DFT results

We ran PBEsol on the band of the symmetric N-C stretch of CH3 bonded to N (mixed with the rock of CH3 bonded to N; Si-N stretch of N bonded to two C and Si; one mode per cell) at the reacting site after the step SiMe3(NMe2) → SiMe3* + NMe2* on adsorbate-free α-quartz SiO2(0001) closed by ≡Si-O-Si≡ bridges (lateral cell size 1.4 nm²) (remark: such values missed their lab check in r2SCAN+rVV10; the product may have lower forms) and found that its harmonic frequency is 1000 1/cm.